Computed values

Formula  Symmetry  Theory  Result
tetragonal Ba2AuIn  P4/mmm, #123  DFT-r2SCAN  d_NN(Ba–Au) 3.47 Å; d_NN(Ba–In) 3.69 Å
cubic Rb2CrF6  Fm-3m, #225  r2SCAN+U  d_NN(Cr–F) 1.83 Å; d_NN(Rb–F) 3.02 Å
monoclinic Ba2ThI8  C2/m, #12  r2SCAN+rVV10  d_NN(Th–I) 3.00 Å; d_NN(Ba–I) 3.38 Å
monoclinic Fe2Ni8Sn  C2/m, #12  DFT-r2SCAN  closest Ni–Ni contact distance 2.42 Å; d_NN(Fe–Ni) 2.43 Å; d_NN(Ni–Sn) 2.57 Å
monoclinic Sr2CoSbO6  P2_1/c, #14  r2SCAN+U  d_NN(Co–O) 1.90 Å; d_NN(Sb–O) 1.97 Å; d_NN(Sr–O) 2.57 Å
La6Ir2C  P21/c  DFT-r2SCAN  d_NN(La–C) 2.57 Å; d_NN(La–Ir) 2.80 Å
Pa2ZnAl3  P63/mmc  DFT-r2SCAN  d_NN(Zn–Al) 2.71 Å; closest Pa–Pa contact distance 2.74 Å
monoclinic Cs2Li2ThTe4  C2/m, #12  r2SCAN+rVV10  d_NN(Li–Te) 2.77 Å; d_NN(Th–Te) 3.12 Å; d_NN(Cs–Te) 3.84 Å